crystal, case, method, remark, "minimum segregation energy over all sites, relative to a substitutional site in bulk MoSi₂ (negative if bound) [eV]"
Cu on the Si site at the tetragonal MoSi₂(110)/Ti(0001) coincidence interface, "1 solute per 0.71 nm², 4:9 surface unit cell match, twist angle 0.1°, Ti strain 2.8% and 2.5%", RPBE, "not checked against measurements; an idealized interface, with no sites tried inside the Ti; a lower structure may exist; a lower, rearranged form isn't counted", 0.07